Computed values

H3B7O9 [R3] / PBE / mean atomic volume 28 A^3/atom
D019 Fe<sub>3</sub>Ga / r2SCAN / magnetic moment per atom 1.8 μB per atom